r2SCAN run on Ga2WNb2 in P4/mbm finished: electrons per atom (filled shells, Nb 4d) = 4.3, band centre from the Fermi level (filled shells, Nb 4d) = -2.58 eV, electrons per atom (filled shells, W 5d) = 4.9, band centre from the Fermi level (filled shells, W 5d) = -2.32 eV, electrons per atom (filled shells, Ga 4s) = 1.0, band centre from the Fermi level (filled shells, Ga 4s) = -7.73 eV
r2SCAN run on WAlYO6 in P-31c finished: electrons per atom (filled shells, Y 4d) = 1.0, band centre from the valence band top (filled shells, Y 4d) = -2.72 eV, electrons per atom (filled shells, Al 3p) = 0.6, band centre from the valence band top (filled shells, Al 3p) = -3.67 eV, electrons per atom (filled shells, W 5d) = 3.0, band centre from the valence band top (filled shells, W 5d) = -4.17 eV
r2SCAN run on Sc3Pd2Cu in P-3m1 finished: electrons per atom (filled shells, Sc 3d) = 1.8, band centre from the Fermi level (filled shells, Sc 3d) = -2.24 eV, electrons per atom (filled shells, Pd 4d) = 9.3, band centre from the Fermi level (filled shells, Pd 4d) = -3.75 eV, electrons per atom (filled shells, Cu 3d) = 9.7, band centre from the Fermi level (filled shells, Cu 3d) = -3.29 eV
r²SCAN+rVV10 run on PuTlCsSe3 in P2_1/m finished: electrons per atom (filled shells, Cs 5p) = 5.9, band centre from the valence band top (filled shells, Cs 5p) = -8.40 eV, electrons per atom (filled shells, Tl 6s) = 1.8, band centre from the valence band top (filled shells, Tl 6s) = -4.08 eV, electrons per atom (filled shells, Tl 6p) = 1.1, electrons per atom (filled shells, Pu 6d) = 2.3
r2SCAN run on Pd4Al3Si in R3 finished: electrons per atom (filled shells, Pd 4d) = 9.3, band centre from the Fermi level (filled shells, Pd 4d) = -4.48 eV, electrons per atom (filled shells, Al 3p) = 2.1, band centre from the Fermi level (filled shells, Al 3p) = -4.62 eV, electrons per atom (filled shells, Si 3p) = 2.8, band centre from the Fermi level (filled shells, Si 3p) = -4.83 eV
r2SCAN run on RuLaGeSi2 in I4mm finished: electrons per atom (filled shells, Ge 4s) = 1.4, band centre from the Fermi level (filled shells, Ge 4s) = -8.56 eV, electrons per atom (filled shells, Ge 4p) = 2.7, band centre from the Fermi level (filled shells, Ge 4p) = -3.29 eV, electrons per atom (filled shells, Si 3p) = 2.5, band centre from the Fermi level (filled shells, Si 3p) = -3.55 eV
r2SCAN run on GaAu6Ag2 in Immm finished: electrons per atom (filled shells, Ag 4d) = 9.9, band centre from the Fermi level (filled shells, Ag 4d) = -4.23 eV, electrons per atom (filled shells, Au 5d) = 9.7, band centre from the Fermi level (filled shells, Au 5d) = -4.41 eV, electrons per atom (filled shells, Ga 4s) = 1.4, band centre from the Fermi level (filled shells, Ga 4s) = -6.92 eV
r2SCAN run on Pt3FeKO8 in Cm finished: electrons per atom (filled shells, K 3p) = 6.0, band centre from the valence band top (filled shells, K 3p) = -13.22 eV, electrons per atom (filled shells, Fe 3d) = 5.7, band centre from the valence band top (filled shells, Fe 3d) = -4.33 eV, electrons per atom (filled shells, Pt 5d) = 7.6, band centre from the valence band top (filled shells, Pt 5d) = -4.17 eV
r2SCAN run on Sr4Hf3SnO12 in P-1 finished: electrons per atom (filled shells, O 2p) = 5.1, band centre from the valence band top (filled shells, O 2p) = -1.60 eV
r2SCAN run on Ca2VPt4Ge3 in P-4m2 finished: electrons per atom (filled shells, V 3d) = 3.9, band centre from the Fermi level (filled shells, V 3d) = -1.85 eV, electrons per atom (filled shells, Pt 5d) = 9.0, band centre from the Fermi level (filled shells, Pt 5d) = -4.06 eV, electrons per atom (filled shells, Ge 4s) = 1.5, band centre from the Fermi level (filled shells, Ge 4s) = -9.38 eV
r2SCAN run on Pu3PN3 in R-3 finished: electrons per atom (filled shells, N 2p) = 3.7, band centre from the valence band top (filled shells, N 2p) = -3.07 eV
r2SCAN run on Ga3Zr4Y2N3 in C2/c finished: electrons per atom (filled shells, Y 4d) = 1.8, band centre from the Fermi level (filled shells, Y 4d) = -2.75 eV, electrons per atom (filled shells, Zr 4d) = 2.7, band centre from the Fermi level (filled shells, Zr 4d) = -2.89 eV, electrons per atom (filled shells, Ga 4s) = 1.1, band centre from the Fermi level (filled shells, Ga 4s) = -6.51 eV
r²SCAN+U run on Ba2PuTcO6 in Fm-3m finished: electrons per atom (filled shells, Ba 5p) = 5.9, band centre from the valence band top (filled shells, Ba 5p) = -12.53 eV, electrons per atom (filled shells, Pu 6d) = 1.5, band centre from the valence band top (filled shells, Pu 6d) = -4.21 eV, electrons per atom (filled shells, Pu 5f) = 4.8, band centre from the valence band top (filled shells, Pu 5f) = -2.04 eV
r²SCAN+U run on Fe2PdP4O14 in P2_1/c finished: electrons per atom (filled shells, O 2p) = 5.1, band centre from the valence band top (filled shells, O 2p) = -3.96 eV
r2SCAN run on ZnPt4Nb5 in P4/mmm finished: electrons per atom (filled shells, Nb 4d) = 4.3, band centre from the Fermi level (filled shells, Nb 4d) = -2.40 eV, electrons per atom (filled shells, Pt 5d) = 8.8, band centre from the Fermi level (filled shells, Pt 5d) = -4.16 eV, electrons per atom (filled shells, Zn 3d) = 9.9, band centre from the Fermi level (filled shells, Zn 3d) = -7.20 eV
r2SCAN run on Pd2La in P6/mmm finished: electrons per atom (filled shells, La 5d) = 1.8, band centre from the Fermi level (filled shells, La 5d) = -2.59 eV, electrons per atom (filled shells, La 4f) = 0.2, band centre from the Fermi level (filled shells, La 4f) = -2.25 eV, electrons per atom (filled shells, Pd 4d) = 9.3, band centre from the Fermi level (filled shells, Pd 4d) = -2.91 eV
r²SCAN+U run on KNaCoO3 in C2/c finished: electrons per atom (filled shells, K 3p) = 5.9, band centre from the valence band top (filled shells, K 3p) = -12.17 eV, electrons per atom (filled shells, Co 3d) = 6.8, band centre from the valence band top (filled shells, Co 3d) = -4.13 eV, electrons per atom (filled shells, O 2p) = 5.0, band centre from the valence band top (filled shells, O 2p) = -2.24 eV
r2SCAN run on Ir2Ta4N in Fd-3m finished: electrons per atom (filled shells, Ta 5d) = 3.8, band centre from the Fermi level (filled shells, Ta 5d) = -3.44 eV, electrons per atom (filled shells, Ir 5d) = 7.8, band centre from the Fermi level (filled shells, Ir 5d) = -4.03 eV, electrons per atom (filled shells, N 2p) = 4.1, band centre from the Fermi level (filled shells, N 2p) = -6.42 eV
r2SCAN run on AuBiOSe in P2_1 finished: electrons per atom (filled shells, Bi 6s) = 1.8, band centre from the valence band top (filled shells, Bi 6s) = -9.71 eV, electrons per atom (filled shells, Bi 6p) = 1.6, band centre from the valence band top (filled shells, Bi 6p) = -4.28 eV, electrons per atom (filled shells, Au 5d) = 9.6, band centre from the valence band top (filled shells, Au 5d) = -3.23 eV
r2SCAN run on PdRhTiGe in I-4m2 finished: electrons per atom (filled shells, Ti 3d) = 2.8, band centre from the Fermi level (filled shells, Ti 3d) = -2.53 eV, electrons per atom (filled shells, Rh 4d) = 8.4, band centre from the Fermi level (filled shells, Rh 4d) = -3.04 eV, electrons per atom (filled shells, Pd 4d) = 9.2, band centre from the Fermi level (filled shells, Pd 4d) = -4.13 eV
r2SCAN run on Mn8NbHf3 in P3m1 finished: electrons per atom (filled shells, Hf 5d) = 3.2, band centre from the Fermi level (filled shells, Hf 5d) = -1.98 eV, electrons per atom (filled shells, Nb 4d) = 4.4, band centre from the Fermi level (filled shells, Nb 4d) = -1.90 eV, electrons per atom (filled shells, Mn 3d) = 5.7, band centre from the Fermi level (filled shells, Mn 3d) = -2.82 eV
r²SCAN+rVV10 run on Os2Cs4OCl10 in Pbca finished: electrons per atom (filled shells, Cl 3p) = 5.5, band centre from the valence band top (filled shells, Cl 3p) = -2.86 eV
r2SCAN run on Hf4AuSi4 in C2/m finished: electrons per atom (filled shells, Hf 5d) = 3.3, band centre from the Fermi level (filled shells, Hf 5d) = -2.58 eV, electrons per atom (filled shells, Au 5d) = 9.4, band centre from the Fermi level (filled shells, Au 5d) = -6.18 eV, electrons per atom (filled shells, Si 3p) = 3.0, band centre from the Fermi level (filled shells, Si 3p) = -4.19 eV
r2SCAN run on ZrSr3F10 in Cmcm finished: electrons per atom (filled shells, Zr 4d) = 1.5, band centre from the valence band top (filled shells, Zr 4d) = -2.90 eV, electrons per atom (filled shells, F 2p) = 5.7, band centre from the valence band top (filled shells, F 2p) = -1.43 eV
r2SCAN run on Cr2Mo2V3 in C2/m finished: electrons per atom (filled shells, V 3d) = 3.9, band centre from the Fermi level (filled shells, V 3d) = -1.44 eV, electrons per atom (filled shells, Mo 4d) = 5.3, band centre from the Fermi level (filled shells, Mo 4d) = -2.58 eV, electrons per atom (filled shells, Cr 3d) = 5.1, band centre from the Fermi level (filled shells, Cr 3d) = -1.78 eV
r2SCAN run on GaCr2W in P4/mmm finished: electrons per atom (filled shells, W 5d) = 4.9, band centre from the Fermi level (filled shells, W 5d) = -3.13 eV, electrons per atom (filled shells, Cr 3d) = 5.2, band centre from the Fermi level (filled shells, Cr 3d) = -2.32 eV, electrons per atom (filled shells, Ga 4s) = 1.1, band centre from the Fermi level (filled shells, Ga 4s) = -7.61 eV
r²SCAN+rVV10 run on RbLiCe2Se4 in Cmcm finished: electrons per atom (filled shells, Rb 4p) = 6.0, band centre from the valence band top (filled shells, Rb 4p) = -11.26 eV, electrons per atom (filled shells, Ce 5d) = 1.7, electrons per atom (filled shells, Ce 4f) = 1.2, band centre from the valence band top (filled shells, Ce 4f) = -0.24 eV, electrons per atom (filled shells, Se 4p) = 4.8
r²SCAN+U run on VZnAs2O7 in P2_1/c finished: electrons per atom (filled shells, As 4p) = 1.4, band centre from the valence band top (filled shells, As 4p) = -5.34 eV, electrons per atom (filled shells, O 2p) = 5.0, band centre from the valence band top (filled shells, O 2p) = -3.82 eV
r2SCAN run on GaSc7S5 in Cmcm finished: electrons per atom (filled shells, S 3p) = 4.7, band centre from the Fermi level (filled shells, S 3p) = -5.55 eV
r2SCAN run on GdAg2Zn3 in P6/mmm finished: electrons per atom (filled shells, Zn 3d) = 10, band centre from the Fermi level (filled shells, Zn 3d) = -7.48 eV
r2SCAN run on Ba2MgCu3Sn4 in P-4m2 finished: electrons per atom (filled shells, Sn 5p) = 3.5, band centre from the Fermi level (filled shells, Sn 5p) = -2.14 eV
r2SCAN run on Rh5TiSc2Si2 in P4/mbm finished: electrons per atom (filled shells, Sc 3d) = 1.8, band centre from the Fermi level (filled shells, Sc 3d) = -2.71 eV, electrons per atom (filled shells, Ti 3d) = 2.7, band centre from the Fermi level (filled shells, Ti 3d) = -2.42 eV, electrons per atom (filled shells, Rh 4d) = 8.4, band centre from the Fermi level (filled shells, Rh 4d) = -3.25 eV